Computed values

We ran r2SCAN+rVV10 on H2 adsorbed on amorphous HfO2 with 6.7 OH per nm², carrying the product of O-H* + MoOF4 → O-MoOF3* + HF (1.19 nm² cell) (remark: one patch of a glass that a learned potential made; the precursor's own reaction is doubtful) and found that its closest H···H contact between the adsorbed molecule and the surface is 2.26 Å and its q_Bader of the adsorbed molecule is 0.00 e.